## clean (0001) surface of ruthenium, C atom (in C2H6NSi; bonded to 3 H and N; one of 2 alike) of reacted SiH3(NMe2) (split into C2H6NSi (on Ru) and 3 × H (on Ru)), areal coverage of 0.99 per square nanometer
RPBE ΔSCF on r2SCAN+rVV10 geometries results
remark: its lab check passed, but had no case like this; other products may be lower; the hole is probably overscreened in this small cell; a charge-transfer final state, so the main line may lie higher
C 1s core-electron binding energy (CEBE) from EF on a scale anchored to one measured line: 285.82 eV

## amorphous SiO2 with 2.1 OSiMe3 and 2.1 OH per nm², surface C atom (bonded to 3 H, and to C of the adsorbate; 0.4 Å above the adsorbate-free surface's top heavy atom) beside reacted HCOOH (turned into C2H5O2 (with CH3 from the slab, on Si)), areal coverage of 0.69 per square nanometer
HSE06 ΔSCF on r2SCAN+rVV10 geometries results
remark: its lab check passed, but had no case like this; one small patch, and a learned potential made the glass; the surface is metastable, as it has a lower form; other products may be lower
EB(C 1s) (adsorbate-free surface E_vac = 0, calibrated to one experimental line): 289.69 eV